Calculated properties

Ti₈C₃N₂ in C2/m, monoclinic by r²SCAN => net spin moment 0.00 μ_B/atom
CsLiZn₃O₄ in Cm, monoclinic, (010) surface by r²SCAN => γ_surf 0.83 J m⁻²
brucite-type Fe(OH)₂ by HSE06+D3 => net spin moment 0.00 μ_B/atom
LiLa₄NiO₈ in Cmmm, orthorhombic by r2SCAN+U => modulus of rigidity (G) 82 GPa, Young's modulus of elasticity 207 GPa